Calculated properties

Task: estimate the MS-B86bl result for a neutral Y-on-Sc antisite in YScO2 (R-3m) (28-atom cell, from the pure elements) (remark: doubtful: it includes the strain energy of another functional's geometry).
Answer: defect formation energy 0.20 eV

Q: What does HSE06 give for a neutral F interstitial (F_i) in triclinic GeBiTe3 (P-1, no. 2) (30-atom cell, from the pure elements) (remark: doubtful: it includes the strain energy of another functional's geometry)?
A: The defect formation energy is -3.31 eV.

Task: estimate the LDA result for a neutral Y monovacancy (VY) in monoclinic ScYNa2Se4 (P2/m, no. 10) (32-atom cell, from the pure elements) (remark: doubtful: it includes the strain energy of another functional's geometry).
Answer: defect formation energy 8.48 eV

Q: What does HSE06 give for a neutral N interstitial (N_i) in tetragonal PtTi2 (I4/mmm, no. 139) (27-atom cell, from the pure elements) (remark: doubtful: it includes the strain energy of another functional's geometry)?
A: The defect formation energy is -1.82 eV.

Q: What does PBEsol give for a neutral Ca-on-Ga antisite (4-fold site) in CaGa2Al (Pnma) (32-atom cell, from the pure elements)?
A: The defect formation energy is 1.41 eV.

Task: estimate the HSE06 result for a neutral Tl vacancy in Tl2SeBr6 (I4/m) (36-atom cell, from the pure elements) (remark: doubtful: it includes the strain energy of another functional's geometry).
Answer: defect formation energy 3.19 eV

Q: What does MS0 give for neutral antisite Au on the vanadium sublattice (Au_V) in cubic AuIrV6 (Pm-3, no. 200) (32-atom cell, from the pure elements) (remark: doubtful: it includes the strain energy of another functional's geometry)?
A: The defect formation energy is 0.80 eV.

Task: estimate the PBEsol result for neutral antisite Ca on the Bi sublattice (CaBi) in rhombohedral BiCaBaBr (R-3m, no. 166) (32-atom cell, from the pure elements).
Answer: defect formation energy 4.97 eV

Task: estimate the HSE06 result for neutral antisite S on the Sn sublattice (SSn) (site 1 of 3) in triclinic HgSn3Pb2S6 (P1, no. 1) (36-atom cell, from the pure elements) (remark: doubtful: it includes the strain energy of another functional's geometry).
Answer: defect formation energy 0.77 eV

Q: What does MACE-MPA-0 (machine-learned potential) give for a neutral P monovacancy (VP) (site 3 of 4) in orthorhombic NbTa3P4 (Pmm2, no. 25) (32-atom cell, from the pure elements)?
A: The defect formation energy is 3.42 eV.

Task: estimate the HSE06 result for a neutral H interstitial in Be12Pd (I4/mmm) (52-atom cell, Be-rich) (remark: doubtful: it includes the strain energy of another functional's geometry).
Answer: defect formation energy 1.14 eV

Task: estimate the PBEsol result for a neutral N monovacancy (VN) in trigonal Sc2LaNO2 (P-3m1, no. 164) (24-atom cell, from the pure elements).
Answer: defect formation energy 4.53 eV

Task: estimate the r²SCAN+rVV10 result for a neutral Cl monovacancy (VCl) (site 1 of 2) in rhombohedral SnPbAg2Cl6 (R3, no. 146) (30-atom cell, from the pure elements).
Answer: defect formation energy 3.17 eV

Q: What does HSE06 give for a neutral In vacancy (12-fold site) in Ca3Zn8In3 (C2/m) (28-atom cell, from the pure elements) (remark: doubtful: it includes the strain energy of another functional's geometry)?
A: The defect formation energy is 1.34 eV.

Q: What does rMS-RPBEl give for a neutral Cd monovacancy (VCd) in cubic CdCu4Yb (F-43m, no. 216) (24-atom cell, from the pure elements) (remark: doubtful: it includes the strain energy of another functional's geometry)?
A: The defect formation energy is 1.35 eV.

Q: What does HSE06 give for a neutral native Al interstitial (Al_i) in orthorhombic AlTi3C (Cmcm, no. 63) (30-atom cell, from the pure elements) (remark: doubtful: it includes the strain energy of another functional's geometry)?
A: The defect formation energy is 2.94 eV.

Q: What does PBEsol give for a neutral La monovacancy (VLa) in hexagonal BiPtLa (P63mc, no. 186) (54-atom cell, from the pure elements)?
A: The defect formation energy is 3.32 eV.

Q: What does r²SCAN+D4 give for a neutral Cd monovacancy (VCd) (site 2 of 5) in triclinic Hg2Cd5Se7 (P1, no. 1) (28-atom cell, from the pure elements)?
A: The defect formation energy is 3.58 eV.

Q: What does TM give for a neutral native S interstitial (S_i) in rhombohedral Cu3CaS3 (R-3, no. 148) (28-atom cell, from the pure elements) (remark: doubtful: it includes the strain energy of another functional's geometry)?
A: The defect formation energy is 0.96 eV.

Task: estimate the r2SCAN result for a neutral P monovacancy (VP) (site 1 of 2) in orthorhombic In6P2AsSb3 (Pmm2, no. 25) (24-atom cell, from the pure elements).
Answer: defect formation energy 2.22 eV

Q: What does rVV10 give for a neutral Te monovacancy (VTe) (site 2 of 2) in hexagonal TiTe2 (P63mc, no. 186) (24-atom cell, Te-rich)?
A: The defect formation energy is 2.45 eV.

Q: What does PBEsol give for neutral antisite Hf on the Pt sublattice (HfPt) (site 1 of 3) in tetragonal Ga3Pt4HfCa2 (P-4m2, no. 115) (30-atom cell, from the pure elements)?
A: The defect formation energy is 1.66 eV.

Q: What does LDA give for a neutral Na monovacancy (VNa) in rhombohedral Pb2NaCsBr6 (R3, no. 146) (40-atom cell, from the pure elements) (remark: doubtful: it includes the strain energy of another functional's geometry)?
A: The defect formation energy is 3.50 eV.

Q: What does r2SCAN give for a neutral In monovacancy (VIn) in orthorhombic InBr (Cmcm, no. 63) (24-atom cell, Br-rich) (remark: doubtful: it includes the strain energy of another functional's geometry)?
A: The defect formation energy is -1.08 eV.